| formula | case | functional | remark | Sm solution energy with bixbyite Sm2O3 as source and monoclinic HfO2 as sink [eV per Sm] |
|---|---|---|---|---|
| free-standing (001) slab of polar orthorhombic (Pca21) HfO2 with 6 cation layers | polar axis c, 1×2 cell, with 2 × (OH⁻ added on the positive face and H⁺ added on the negative face), doped with 2 Sm for Hf and 1 O vacancy per 52 Å² cell, dopants in the outermost cation layer at the polarization's negative face | one-shot HSE06 on r2SCAN+rVV10 orbitals and geometries | not checked against measurements | -0.545 |